Within rev-vdW-DF2//r2SCAN+rVV10, the removal of one surface atom as Rh(g) on clean Rh(111) surface after uptake of 8.0 S atoms/nm² (0.75 nm^2 surface supercell) (remark: not checked against measurements; an upper bound; r2SCAN+rVV10's magnetism here may be an artefact) is found to have a removal energy (at the easiest site found, with any ligands taken from the surface) of 7.05 eV. The removal of one surface atom as GeBr4(g) on Ge(111):H (one H per top Ge atom) after 4.8 nm⁻² of the H is displaced by Br (1.25 nm^2 surface supercell) was studied in RPBE//r2SCAN+rVV10 (remark: not checked against measurements; an upper bound), where its removal energy (at the easiest site found, with any ligands taken from the surface) equals 3.17 eV. Within rev-vdW-DF2//r2SCAN+rVV10, the removal of one surface atom as Nb(g) on initially bare Nb(110), after adsorbing 1.1 N per nm² (0.92 nm² cell) (remark: not checked against measurements; an upper bound) is found to have a removal energy (at the easiest site found, with any ligands taken from the surface) of 8.98 eV. Within HSE06//r2SCAN+rVV10, the removal of one surface atom as CCl(g) on Cl/diamond(100), coverage 11.9 Cl nm⁻², adsorbed on the clean 2×1 reconstruction with symmetric dimers (1.01 nm^2 surface supercell) (remark: not checked against measurements; an upper bound; r2SCAN+rVV10's magnetism here may be an artefact) is found to have a removal energy (at the easiest site found, with any ligands taken from the surface) of 6.68 eV. The removal of one surface atom as AsO(g) on GaAs(110) slab, initially bare, with O surface coverage of 13.3 atoms per square nanometre (1.35 nm^2 surface supercell) was studied in r2SCAN+rVV10 (remark: not checked against measurements; a rebuilt layer, which a real surface needn't reach; an upper bound), where its removal energy (at the easiest site found, with any ligands taken from the surface) equals 4.93 eV. The removal of one surface atom as LaF3(g) on hexagonal La₂O₃(0001) dosed from the pristine state to 3.3 adsorbed HF per nm² (1.20 nm^2 surface supercell) was studied in RPBE//r2SCAN+rVV10 (remark: not checked against measurements; a rebuilt layer, which a real surface needn't reach; an upper bound), where its removal energy (at the easiest site found, with any ligands taken from the surface) equals 5.87 eV. The removal of one surface atom as InO(g) on initially bare InP(110), after adsorbing 16.3 O per nm² (1.47 nm² cell) was studied in RPBE//r2SCAN+rVV10 (remark: not checked against measurements; a rebuilt layer, which a real surface needn't reach; an upper bound), where its removal energy (at the easiest site found, with any ligands taken from the surface) equals 6.30 eV. Within r2SCAN+rVV10, the removal of one surface atom as GaF3(g) on GaN (0001) slab carrying 0.75 F per top Ga plus 1.0 adsorbed HF per nm² (1.05 nm^2 surface supercell) (remark: not checked against measurements; an upper bound; the polar slab has an unscreened field) is found to have a removal energy (at the easiest site found, with any ligands taken from the surface) of 6.02 eV. The removal of one surface atom as SiI(g) on I adsorbed on clean Si(111)-2×2 (adatom and rest-atom structure), 1.3 atoms/nm² (1.53 nm^2 surface supercell) was studied in RPBE//r2SCAN+rVV10 (remark: not checked against measurements; a rebuilt layer, which a real surface needn't reach; an upper bound; its electronic state is in doubt), where its removal energy (at the easiest site found, with any ligands taken from the surface) equals 5.25 eV. The removal of one surface atom as IrF4(g) on initially bare Ir(100), after adsorbing 20.4 F per nm² (1.18 nm² cell) was studied in RPBE//r2SCAN+rVV10 (remark: not checked against measurements; a rebuilt layer, which a real surface needn't reach; an upper bound), where its removal energy (at the easiest site found, with any ligands taken from the surface) equals -0.21 eV. Within r2SCAN+rVV10, the removal of one surface atom as AuCl(g) on clean Au(100) surface after uptake of 0.7 Cl atoms/nm² (1.34 nm^2 surface supercell) (remark: not checked against measurements; an upper bound) is found to have a removal energy (at the easiest site found, with any ligands taken from the surface) of 3.99 eV. The removal of one surface atom as ZrF(g) on ZrN(100) slab, initially bare, with F surface coverage of 9.5 atoms per square nanometre (0.84 nm^2 surface supercell) was studied in r2SCAN+rVV10 (remark: not checked against measurements; a rebuilt layer, which a real surface needn't reach; an upper bound; its electronic state is in doubt), where its removal energy (at the easiest site found, with any ligands taken from the surface) equals 7.95 eV. The removal of one surface atom as TiF4(g) on tetragonal SrTiO₃(001) surface with SrO termination, bare to begin with, plus 9.9 adsorbed HF per nm² (1.21 nm^2 surface supercell) was studied in rev-vdW-DF2//r2SCAN+rVV10 (remark: not checked against measurements; a rebuilt layer, which a real surface needn't reach; an upper bound), where its removal energy (at the easiest site found, with any ligands taken from the surface) equals 5.17 eV. The removal of one surface atom as MoBr3(g) on clean Mo(211) surface after uptake of 12.4 Br atoms/nm² (0.97 nm^2 surface supercell) was studied in r2SCAN+rVV10 (remark: not checked against measurements; a rebuilt layer, which a real surface needn't reach; an upper bound; r2SCAN+rVV10's magnetism here may be an artefact), where its removal energy (at the easiest site found, with any ligands taken from the surface) equals 1.36 eV. Within r2SCAN+rVV10, the removal of one surface atom as SiBr(g) on 4H-SiC(112̄0) with 7.5 HBr nm⁻² adsorbed on the initially clean surface (1.07 nm^2 surface supercell) (remark: not checked against measurements; an upper bound) is found to have a removal energy (at the easiest site found, with any ligands taken from the surface) of 8.28 eV. Within r2SCAN+rVV10, the removal of one surface atom as NO(g) on initially pristine NbN (100), with 1.3 N per nm² replaced by O (0.78 nm^2 surface supercell) (remark: not checked against measurements; a rebuilt layer, which a real surface needn't reach; an upper bound) is found to have a removal energy (at the easiest site found, with any ligands taken from the surface) of 7.45 eV. Within rev-vdW-DF2//r2SCAN+rVV10, the removal of one surface atom as H2O(g) on amorphous Si2N2O with 1.7 NH2, 3.4 OH and 3.4 NH per nm², after adsorbing 6.8 HF per nm² (1.18 nm² cell) (remark: not checked against measurements; a rebuilt layer, which a real surface needn't reach; an upper bound; one patch of a glass that a learned potential made; the starting surface has a lower form) is found to have a removal energy (at the easiest site found, with any ligands taken from the surface) of 1.11 eV. Within RPBE//r2SCAN+rVV10, the removal of one surface atom as NH3(g) on initially clean AlN(101̄0) with 9.7 adsorbed HBr molecules per nm² (0.93 nm^2 surface supercell) (remark: not checked against measurements; a rebuilt layer, which a real surface needn't reach; an upper bound) is found to have a removal energy (at the easiest site found, with any ligands taken from the surface) of 2.35 eV. The removal of one surface atom as H2O(g) on initially clean bixbyite In₂O₃(111) after adsorption of 5.1 HBr/nm² (1.78 nm^2 surface supercell) was studied in RPBE//r2SCAN+rVV10 (remark: not checked against measurements; a rebuilt layer, which a real surface needn't reach; an upper bound), where its removal energy (at the easiest site found, with any ligands taken from the surface) equals 0.55 eV. The removal of one surface atom as H2O(g) on 3.1 HF nm⁻² adsorbed on fluorinated anatase TiO₂(001) bearing 4.7 terminal F nm⁻² (1.28 nm^2 surface supercell) was studied in RPBE//r2SCAN+rVV10 (remark: not checked against measurements; a rebuilt layer, which a real surface needn't reach; an upper bound), where its removal energy (at the easiest site found, with any ligands taken from the surface) equals 0.50 eV. The removal of one surface atom as H2O(g) on originally bare (0001) face of alpha-Al₂O₃ after uptake of 7.3 HBr molecules per square nanometer (1.37 nm^2 surface supercell) was studied in RPBE//r2SCAN+rVV10 (remark: not checked against measurements; a rebuilt layer, which a real surface needn't reach; an upper bound), where its removal energy (at the easiest site found, with any ligands taken from the surface) equals 1.50 eV. The removal of one surface atom as Ag(g) on initially bare Ag(111), after adsorbing 13.9 H per nm² (0.86 nm² cell) was studied in r2SCAN+rVV10 (remark: not checked against measurements; an upper bound), where its removal energy (at the easiest site found, with any ligands taken from the surface) equals 3.57 eV. The removal of one surface atom as GeH(g) on asymmetric-dimer Si₀.₅Ge₀.₅(100)-p(2×2) dosed from the pristine state to 6.5 adsorbed H per nm² (1.23 nm^2 surface supercell) was studied in RPBE//r2SCAN+rVV10 (remark: not checked against measurements; an upper bound; one random arrangement of the alloy), where its removal energy (at the easiest site found, with any ligands taken from the surface) equals 4.77 eV. Within r2SCAN+rVV10, the removal of one surface atom as Pd(g) on clean Pd(111) surface after uptake of 5.1 O atoms/nm² (0.79 nm^2 surface supercell) (remark: not checked against measurements; a rebuilt layer, which a real surface needn't reach; an upper bound; its electronic state is in doubt; r2SCAN+rVV10's magnetism here may be an artefact) is found to have a removal energy (at the easiest site found, with any ligands taken from the surface) of 5.40 eV.